Formula  Symmetry  Theory  Result
Mg2Rh5GaB2  P4/mbm  DFT-r2SCAN  main component V$_{zz}$ of the EFG tensor at Mg -0.47 ×10²¹ V/m²; η$_Q$(Mg) 0.79; absolute value of eQV_zz/h at the magnesium nucleus 2.25 MHz; frequency of the uppermost Mg NQR line 0.616 MHz; main component V$_{zz}$ of the EFG tensor at Ga 3.70 ×10²¹ V/m²; η$_Q$(Ga) 0.00
calcium disilicide  P6$_3$mc  DFT-r2SCAN  main component V$_{zz}$ of the EFG tensor at Ca -0.03 ×10²¹ V/m²
ordered Ta$_{0.5}$Nb$_{0.5}$Au$_2$  Cmmm  DFT-r2SCAN  main component V$_{zz}$ of the EFG tensor at Ta 13.3 ×10²¹ V/m²; η$_Q$(Ta) 0.04; absolute value of eQV_zz/h at the tantalum nucleus 1016 MHz; frequency of the uppermost Ta NQR line 218 MHz; main component V$_{zz}$ of the EFG tensor at Nb 5.64 ×10²¹ V/m²; η$_Q$(Nb) 0.04
Tl2Fe(CO3)2  C2/m  r2SCAN+U+rVV10  main component V$_{zz}$ of the EFG tensor at Tl 9.12 ×10²¹ V/m²; η$_Q$(Tl) 0.02; main component V$_{zz}$ of the EFG tensor at Fe -17.1 ×10²¹ V/m²; η$_Q$(Fe) 0.88; main component V$_{zz}$ of the EFG tensor at C 2.77 ×10²¹ V/m²; η$_Q$(C) 0.05
CsErGeSe3  P21/m  r2SCAN+rVV10  main component V$_{zz}$ of the EFG tensor at Cs -8.08 ×10²¹ V/m²; η$_Q$(Cs) 0.62; absolute value of eQV_zz/h at the cesium nucleus 0.670 MHz; frequency of the uppermost Cs NQR line 0.138 MHz; main component V$_{zz}$ of the EFG tensor at Ge -8.42 ×10²¹ V/m²; η$_Q$(Ge) 0.31
Sr$_8$RhAgAu$_2$  P2/m  DFT-r2SCAN  main component V$_{zz}$ of the EFG tensor at Ag 1.67 ×10²¹ V/m²; η$_Q$(Ag) 0.63
AgAu3  I4/mmm  DFT-r2SCAN  main component V$_{zz}$ of the EFG tensor at Ag -0.36 ×10²¹ V/m²; η$_Q$(Ag) 0.00
Rh$_2$HfSn  I4/mmm  DFT-r2SCAN  main component V$_{zz}$ of the EFG tensor at Rh -4.72 ×10²¹ V/m²; η$_Q$(Rh) 0.00; main component V$_{zz}$ of the EFG tensor at Hf -4.86 ×10²¹ V/m²; η$_Q$(Hf) 0.00; absolute value of eQV_zz/h at the hafnium nucleus 396 MHz; frequency of the uppermost Hf NQR line 84.8 MHz
FrLa(SeO$_3$)$_2$  C2/c  DFT-r2SCAN  main component V$_{zz}$ of the EFG tensor at Se -34.8 ×10²¹ V/m²; η$_Q$(Se) 0.17
LaNiGa  Pnma  DFT-r2SCAN  main component V$_{zz}$ of the EFG tensor at La -7.65 ×10²¹ V/m²; η$_Q$(La) 0.92; absolute value of eQV_zz/h at the lanthanum nucleus 38.1 MHz; frequency of the uppermost La NQR line 7.43 MHz; main component V$_{zz}$ of the EFG tensor at Ni 1.71 ×10²¹ V/m²; η$_Q$(Ni) 0.18
InSnSb$_2$  R$\bar{3}$m  r2SCAN+rVV10  main component V$_{zz}$ of the EFG tensor at Sb -0.18 ×10²¹ V/m²; η$_Q$(Sb) 0.00; absolute value of eQV_zz/h at the antimony nucleus 2.42 MHz; frequency of the uppermost Sb NQR line 0.726 MHz
YAgCl$_4$  P2/m  r2SCAN+rVV10  main component V$_{zz}$ of the EFG tensor at Ag 6.26 ×10²¹ V/m²; η$_Q$(Ag) 0.20; main component V$_{zz}$ of the EFG tensor at Y -5.06 ×10²¹ V/m²; η$_Q$(Y) 0.92
PaSc$_2$Os$_3$  P$\bar{3}$m1  DFT-r2SCAN  main component V$_{zz}$ of the EFG tensor at Sc -0.10 ×10²¹ V/m²; η$_Q$(Sc) 0.00; absolute value of eQV_zz/h at the scandium nucleus 0.538 MHz; frequency of the uppermost Sc NQR line 0.115 MHz
Ba2Ca2BiSbN  I4mm  r2SCAN+rVV10  main component V$_{zz}$ of the EFG tensor at N 0.98 ×10²¹ V/m²; η$_Q$(N) 0.00; absolute value of eQV_zz/h at the nitrogen nucleus 0.486 MHz; frequency of the uppermost N NQR line 0.364 MHz
HfPd$_3$Zn$_2$  P$\bar{3}$m1  DFT-r2SCAN  main component V$_{zz}$ of the EFG tensor at Hf -2.01 ×10²¹ V/m²; η$_Q$(Hf) 0.00; absolute value of eQV_zz/h at the hafnium nucleus 164 MHz; frequency of the uppermost Hf NQR line 35.1 MHz
Cr$_2$RhC  R3m  DFT-r2SCAN  main component V$_{zz}$ of the EFG tensor at Rh -1.06 ×10²¹ V/m²; η$_Q$(Rh) 0.12; main component V$_{zz}$ of the EFG tensor at C 0.43 ×10²¹ V/m²; η$_Q$(C) 0.12